First-principles data

We ran DD-RSH-CAM on Pt on Mo's site in 2H-MoSe2 (space group P63/mmc) and found that its zero-phonon transition energy for electron capture by the q = 0 defect is 0.71 eV, its structural relaxation energy after a defect of charge 0 captures an electron is 0.05 eV, its photoluminescence peak energy for radiative recombination of a conduction-band electron with the defect in charge state 0 is 0.67 eV and its full width at half maximum of the emission band at room temperature for electron capture at charge 0 is 0.12 eV. We ran HSE06 on a Ge-on-Zn substitution in zinc-blende ZnS (space group No. 216) (remark: a charge may not be stable) and found that its zero-phonon line (ZPL) for hole capture at q = 0 is 1.72 eV, its lattice relaxation energy for hole capture by the 0 charge state is 0.56 eV, its average phonon energy for hole capture in charge state 0 is 33 meV, its Huang–Rhys factor (lower bound) for hole capture in the 0 charge state is 17.0, its classical nonradiative hole-trapping barrier (defect charge 0 before capture) is 0.59 eV and its Eem (radiative h⁺ capture, initial charge 0) is 1.16 eV. When a vanadium-on-In substitution in cubic ordered In0.25Al0.75P (space group No. 215) (chemically ordered alloy) is calculated with r2SCAN with HSE06 band edges (remark: this method missed its lab check on levels), the zero-phonon line (ZPL) for hole capture at q = -1 is 2.06 eV, the lattice relaxation energy for hole capture by the -1 charge state is 0.17 eV, the average phonon energy for hole capture in charge state -1 is 38 meV, the Huang–Rhys factor (lower bound) for hole capture in the -1 charge state is 4.4, the classical nonradiative hole-trapping barrier (defect charge -1 before capture) is 5.32 eV and the luminescence band width at room temperature for capture of a hole by the defect with charge -1 is 0.24 eV. When an Ag-on-Zn substitution in tetragonal ordered Mg0.5Zn0.5Se (space group No. 115) (chemically ordered alloy) is calculated with DD-RSH-CAM (remark: a lower state may be missing; this method missed its lab check on levels), the zero-phonon transition energy for electron capture by the q = 0 defect is 2.77 eV, the structural relaxation energy after a defect of charge 0 captures an electron is 0.26 eV, the mean phonon energy Eph for capture of an electron by the 0 charge state is 31 meV, the lower limit on the Huang–Rhys factor for electron capture by a center of charge 0 is 8.5, the classical energy barrier to non-radiative electron capture by the defect in charge state 0 is 5.95 eV and the photoluminescence peak energy for radiative recombination of a conduction-band electron with the defect in charge state 0 is 2.51 eV. When a Ce-on-Ga substitution in alpha-gallium oxide is calculated with HSE06 (remark: not checked against measurements), the zero-phonon line (ZPL) for hole capture at q = 0 is 3.44 eV, the lattice relaxation energy for hole capture by the 0 charge state is 1.03 eV, the average phonon energy for hole capture in charge state 0 is 75 meV, the Huang–Rhys factor (lower bound) for hole capture in the 0 charge state is 13.7, the classical nonradiative hole-trapping barrier (defect charge 0 before capture) is 1.43 eV and the Eem (radiative h⁺ capture, initial charge 0) is 2.42 eV. We ran DD-RSH-CAM on Pt on Zr's site in HfZrO4 (space group Cmmm) (remark: a charge may not be stable) and found that its zero-phonon line (ZPL) for hole capture at q = -1 is 3.86 eV, its lattice relaxation energy for hole capture by the -1 charge state is 1.78 eV, its average phonon energy for hole capture in charge state -1 is 59 meV, its Huang–Rhys factor (lower bound) for hole capture in the -1 charge state is 30.3, its classical nonradiative hole-trapping barrier (defect charge -1 before capture) is 0.61 eV and its Eem (radiative h⁺ capture, initial charge -1) is 2.08 eV. We ran r2SCAN+rVV10 with HSE06 band edges on a Bi-on-Se substitution in orthorhombic antimony selenide (space group No. 62) (substitutional on Wyckoff letter c (multiplicity 4), antimony coordination number 3, mean neighbour distance 2.87 Å) (remark: a lower state may be missing; this method missed its lab check on levels) and found that its zero-phonon line (ZPL) for hole capture at q = -1 is 0.74 eV, its lattice relaxation energy for hole capture by the -1 charge state is 0.28 eV and its classical nonradiative hole-trapping barrier (defect charge -1 before capture) is 0.18 eV. We ran HSE06 on a Pb-on-Mg substitution in cubic ordered Mg0.75Cd0.25Te (space group No. 215) (chemically ordered alloy) and found that its zero-phonon transition energy for electron capture by the q = +1 defect is 1.93 eV, its structural relaxation energy after a defect of charge +1 captures an electron is 0.27 eV, its mean phonon energy Eph for capture of an electron by the +1 charge state is 21 meV, its lower limit on the Huang–Rhys factor for electron capture by a center of charge +1 is 12.9, its classical energy barrier to non-radiative electron capture by the defect in charge state +1 is 2.59 eV and its photoluminescence peak energy for radiative recombination of a conduction-band electron with the defect in charge state +1 is 1.66 eV. When vanadium (V, which isn't a vacancy) on Bi's site in rhombohedral Bi2Te3 (space group R-3m) is calculated with r2SCAN+rVV10 with HSE06 band edges (remark: this method missed its lab check on levels), the zero-phonon transition energy for electron capture by the q = 0 defect is 0.53 eV, the structural relaxation energy after a defect of charge 0 captures an electron is 0.13 eV, the mean phonon energy Eph for capture of an electron by the 0 charge state is 12 meV, the lower limit on the Huang–Rhys factor for electron capture by a center of charge 0 is 10.8, the classical energy barrier to non-radiative electron capture by the defect in charge state 0 is 0.30 eV and the full width at half maximum of the emission band at room temperature for electron capture at charge 0 is 0.20 eV. We ran HSE06 on a Ni-on-Dy substitution in bixbyite dysprosium oxide (Wyckoff 8a site, 6-fold coordinated by O, mean neighbour distance 2.28 Å) (remark: this method missed its lab check on levels) and found that its zero-phonon transition energy for electron capture by the q = 0 defect is 4.03 eV, its structural relaxation energy after a defect of charge 0 captures an electron is 1.43 eV, its mean phonon energy Eph for capture of an electron by the 0 charge state is 62 meV, its lower limit on the Huang–Rhys factor for electron capture by a center of charge 0 is 23.1, its classical energy barrier to non-radiative electron capture by the defect in charge state 0 is 1.19 eV and its photoluminescence peak energy for radiative recombination of a conduction-band electron with the defect in charge state 0 is 2.60 eV. We ran r2SCAN with HSE06 band edges on Bi on Ti's site in tetragonal BaTiO3 (space group P4mm) (remark: the perfect host is probably unstable at 0 K; this method missed its lab check on levels) and found that its zero-phonon line (ZPL) for hole capture at q = -1 is 1.69 eV, its lattice relaxation energy for hole capture by the -1 charge state is 0.74 eV, its average phonon energy for hole capture in charge state -1 is 87 meV, its Huang–Rhys factor (lower bound) for hole capture in the -1 charge state is 8.5, its classical nonradiative hole-trapping barrier (defect charge -1 before capture) is 0.31 eV and its luminescence band width at room temperature for capture of a hole by the defect with charge -1 is 0.62 eV. When a H-on-P substitution in cubic ordered Ga0.75Al0.25P (space group No. 215) (chemically ordered alloy) is calculated with r2SCAN with HSE06 band edges, the zero-phonon transition energy for electron capture by the q = +2 defect is 1.22 eV, the structural relaxation energy after a defect of charge +2 captures an electron is 0.47 eV, the mean phonon energy Eph for capture of an electron by the +2 charge state is 29 meV, the lower limit on the Huang–Rhys factor for electron capture by a center of charge +2 is 16.1, the classical energy barrier to non-radiative electron capture by the defect in charge state +2 is 0.29 eV and the full width at half maximum of the emission band at room temperature for electron capture at charge +2 is 0.39 eV. When a Cr-on-Ga substitution in cubic ordered Ga0.875Al0.125As (space group No. 216) (ordered alloy, Wyckoff position 4a, coordinated by 4 As at an average distance of 2.46 Å) is calculated with DD-RSH-CAM (remark: may be too deep; this method missed its lab check on levels), the zero-phonon transition energy for electron capture by the q = 0 defect is 1.25 eV, the structural relaxation energy after a defect of charge 0 captures an electron is 0.13 eV, the mean phonon energy Eph for capture of an electron by the 0 charge state is 25 meV, the lower limit on the Huang–Rhys factor for electron capture by a center of charge 0 is 5.4, the classical energy barrier to non-radiative electron capture by the defect in charge state 0 is 2.32 eV and the photoluminescence peak energy for radiative recombination of a conduction-band electron with the defect in charge state 0 is 1.11 eV. When a Zr-on-Mg substitution in magnesium aluminate spinel (space group No. 227) is calculated with r2SCAN with HSE06 band edges, the zero-phonon line (ZPL) for hole capture at q = +1 is 5.35 eV, the lattice relaxation energy for hole capture by the +1 charge state is 1.24 eV, the average phonon energy for hole capture in charge state +1 is 90 meV, the Huang–Rhys factor (lower bound) for hole capture in the +1 charge state is 13.8, the classical nonradiative hole-trapping barrier (defect charge +1 before capture) is 3.40 eV and the luminescence band width at room temperature for capture of a hole by the defect with charge +1 is 0.81 eV. When interstitial Fe in rhombohedral Bi2Se3 (space group R-3m) is calculated with r2SCAN+rVV10 with HSE06 band edges (remark: a lower state may be missing; this method missed its lab check on levels), the zero-phonon line (ZPL) for hole capture at q = +2 is 0.42 eV. When a Cd-on-Si substitution in orthorhombic silicon carbodiimide nitride (space group No. 41) is calculated with r2SCAN with HSE06 band edges + a polaron self-interaction correction, the zero-phonon transition energy for electron capture by the q = -1 defect is 3.48 eV, the structural relaxation energy after a defect of charge -1 captures an electron is 0.66 eV, the mean phonon energy Eph for capture of an electron by the -1 charge state is 88 meV, the lower limit on the Huang–Rhys factor for electron capture by a center of charge -1 is 7.6, the classical energy barrier to non-radiative electron capture by the defect in charge state -1 is 2.98 eV and the full width at half maximum of the emission band at room temperature for electron capture at charge -1 is 0.59 eV. We ran HSE06 on interstitial Ni in 1T-hafnium disulfide (space group No. 164) (remark: a lower state may be missing; a charge may not be stable; this method missed its lab check on levels) and found that its zero-phonon line (ZPL) for hole capture at q = +1 is 1.27 eV and its lattice relaxation energy for hole capture by the +1 charge state is 1.48 eV. We ran HSE06 on a Ge-on-Al substitution in tetragonal ordered In0.5Al0.5P (space group No. 115) (remark: a charge may not be stable; this method missed its lab check on levels) and found that its zero-phonon line (ZPL) for hole capture at q = 0 is 1.92 eV, its lattice relaxation energy for hole capture by the 0 charge state is 0.28 eV, its average phonon energy for hole capture in charge state 0 is 38 meV, its Huang–Rhys factor (lower bound) for hole capture in the 0 charge state is 7.3, its classical nonradiative hole-trapping barrier (defect charge 0 before capture) is 2.44 eV and its Eem (radiative h⁺ capture, initial charge 0) is 1.64 eV. When a Rh-on-Al substitution in cubic aluminum phosphide is calculated with r2SCAN with HSE06 band edges + a polaron self-interaction correction, the zero-phonon transition energy for electron capture by the q = +1 defect is 1.36 eV, the structural relaxation energy after a defect of charge +1 captures an electron is 0.25 eV, the mean phonon energy Eph for capture of an electron by the +1 charge state is 35 meV, the lower limit on the Huang–Rhys factor for electron capture by a center of charge +1 is 7.2, the classical energy barrier to non-radiative electron capture by the defect in charge state +1 is 1.20 eV and the full width at half maximum of the emission band at room temperature for electron capture at charge +1 is 0.29 eV. We ran HSE06 on As on Zn's site in MgZn7Se8 (space group F-43m) (an ordered alloy, on the 4b site with 4 Se neighbours at a mean 2.47 Å) and found that its zero-phonon line (ZPL) for hole capture at q = 0 is 1.78 eV, its lattice relaxation energy for hole capture by the 0 charge state is 0.85 eV, its average phonon energy for hole capture in charge state 0 is 14 meV, its Huang–Rhys factor (lower bound) for hole capture in the 0 charge state is 63.0, its classical nonradiative hole-trapping barrier (defect charge 0 before capture) is 0.25 eV and its Eem (radiative h⁺ capture, initial charge 0) is 0.93 eV. We ran DD-RSH-CAM on a Mo-on-Ge substitution in triclinic ordered GeSe0.75S0.25 (space group No. 2) (ordered alloy, host site 2i (neighbors: 1 × S, 2 × Se, ⟨d⟩ = 2.53 Å)) and found that its zero-phonon line (ZPL) for hole capture at q = 0 is 0.79 eV, its lattice relaxation energy for hole capture by the 0 charge state is 0.25 eV, its average phonon energy for hole capture in charge state 0 is 25 meV, its Huang–Rhys factor (lower bound) for hole capture in the 0 charge state is 9.8, its classical nonradiative hole-trapping barrier (defect charge 0 before capture) is 0.30 eV and its Eem (radiative h⁺ capture, initial charge 0) is 0.55 eV. We ran HSE06 on a Co-on-Sn substitution in tetragonal zinc orthostannate (space group No. 91) (remark: a charge may not be stable; this method missed its lab check on levels) and found that its zero-phonon transition energy for electron capture by the q = 0 defect is 1.72 eV, its structural relaxation energy after a defect of charge 0 captures an electron is 0.68 eV, its mean phonon energy Eph for capture of an electron by the 0 charge state is 68 meV, its lower limit on the Huang–Rhys factor for electron capture by a center of charge 0 is 10.0, its classical energy barrier to non-radiative electron capture by the defect in charge state 0 is 0.39 eV and its photoluminescence peak energy for radiative recombination of a conduction-band electron with the defect in charge state 0 is 1.04 eV. When an Ag-on-Hf substitution in tetragonal hafnium oxide is calculated with DD-RSH-CAM, the zero-phonon transition energy for electron capture by the q = -2 defect is 4.58 eV, the structural relaxation energy after a defect of charge -2 captures an electron is 1.54 eV, the mean phonon energy Eph for capture of an electron by the -2 charge state is 57 meV, the lower limit on the Huang–Rhys factor for electron capture by a center of charge -2 is 26.9, the classical energy barrier to non-radiative electron capture by the defect in charge state -2 is 1.50 eV and the photoluminescence peak energy for radiative recombination of a conduction-band electron with the defect in charge state -2 is 3.04 eV. We ran HSE06 on interstitial Cu in tetragonal germanium dioxide (remark: a lower state may be missing; this method missed its lab check on levels) and found that its zero-phonon line (ZPL) for hole capture at q = +1 is 2.58 eV, its lattice relaxation energy for hole capture by the +1 charge state is 1.69 eV, its average phonon energy for hole capture in charge state +1 is 58 meV, its classical nonradiative hole-trapping barrier (defect charge +1 before capture) is 0.12 eV, its Eem (radiative h⁺ capture, initial charge +1) is 0.89 eV and its luminescence band width at room temperature for capture of a hole by the defect with charge +1 is 0.82 eV. We ran HSE06 on a Bi-on-Ge substitution in cristobalite-like germanium diselenide (space group No. 122) (remark: a charge may not be stable; this method missed its lab check on levels) and found that its zero-phonon transition energy for electron capture by the q = 0 defect is 1.54 eV, its structural relaxation energy after a defect of charge 0 captures an electron is 0.51 eV, its mean phonon energy Eph for capture of an electron by the 0 charge state is 17 meV, its lower limit on the Huang–Rhys factor for electron capture by a center of charge 0 is 29.6, its classical energy barrier to non-radiative electron capture by the defect in charge state 0 is 0.52 eV and its photoluminescence peak energy for radiative recombination of a conduction-band electron with the defect in charge state 0 is 1.03 eV. When interstitial Ru in orthorhombic ordered Mg0.5Zn0.5O (space group No. 26) (chemically ordered alloy) is calculated with DD-RSH-CAM (remark: a lower state may be missing; this method missed its lab check on levels), the zero-phonon transition energy for electron capture by the q = +3 defect is 3.34 eV, the structural relaxation energy after a defect of charge +3 captures an electron is 1.10 eV, the photoluminescence peak energy for radiative recombination of a conduction-band electron with the defect in charge state +3 is 2.24 eV and the full width at half maximum of the emission band at room temperature for electron capture at charge +3 is 0.67 eV.